{"compound": "calcium lanthanum sulphide (CaLa2S4)", "space_group": "No. 122", "system": "(001)-plane biaxial strain: -1%", "method": "PBEsol", "strain normal to the (001) plane [%]": 0.680}
{"compound": "Ag5CuSn2", "space_group": "No. 6", "system": "(001)-plane biaxial strain: +3%", "method": "PBE", "remark": "doubtful", "strain normal to the (001) plane [%]": -2.803}
{"compound": "Cs2HgGeBr6", "space_group": "No. 123", "system": "(001)-plane biaxial strain: -3%", "method": "PBEsol", "strain normal to the (001) plane [%]": 2.397}
{"compound": "MoAl2", "space_group": "No. 123", "system": "(001)-plane biaxial strain: +1.5%", "method": "PBE", "strain normal to the (001) plane [%]": -0.679}
{"compound": "LaLuAl2O6", "space_group": "No. 121", "system": "(001)-plane biaxial strain: +3%", "method": "r2SCAN", "strain normal to the (001) plane [%]": -2.079}
{"compound": "LiC", "space_group": "No. 71", "system": "(001)-plane biaxial strain: +1.5%", "method": "PBEsol", "strain normal to the (001) plane [%]": -0.549}
{"compound": "rutile (titanium(IV) oxide)", "system": "(001)-plane biaxial strain: +1.5%", "method": "PBEsol", "strain normal to the (001) plane [%]": -0.915}
{"compound": "Na2Mg2CS", "space_group": "No. 99", "system": "(001)-plane biaxial strain: +1.5%", "method": "PBEsol", "strain normal to the (001) plane [%]": -1.003}
{"compound": "NiGa2Se4", "space_group": "No. 121", "system": "(001)-plane biaxial strain: +1%", "method": "PBE", "strain normal to the (001) plane [%]": -1.016}
{"compound": "YBaCuFeO5", "space_group": "No. 99", "system": "(001)-plane biaxial strain: -1.5%", "method": "PBE", "remark": "doubtful", "strain normal to the (001) plane [%]": 2.037}
{"compound": "anti-K2NiF4-type Ca4Sb2O", "system": "(001)-plane biaxial strain: +0.8%", "method": "PBEsol", "strain normal to the (001) plane [%]": -0.471}
{"compound": "strontium aluminum niobate (Sr2AlNbO6)", "space_group": "No. 123", "system": "(001)-plane biaxial strain: +0.8%", "method": "LDA", "strain normal to the (001) plane [%]": -0.511}
{"compound": "NaLiFe2P2", "space_group": "No. 99", "system": "(001)-plane biaxial strain: -0.5%", "method": "PBEsol", "strain normal to the (001) plane [%]": 0.543}
{"compound": "PbCdGeS4", "space_group": "No. 82", "system": "(001)-plane biaxial strain: +2.4%", "method": "PBEsol", "strain normal to the (001) plane [%]": -4.337}
{"compound": "Pb2TiSnO6", "space_group": "No. 99", "system": "(001)-plane biaxial strain: +1%", "method": "PBEsol", "strain normal to the (001) plane [%]": -1.229}
{"compound": "TiV4Si3", "space_group": "I4/mcm", "system": "+2.4% biaxial strain in the (001) plane", "method": "r2SCAN", "strain normal to the (001) plane [%]": -1.356}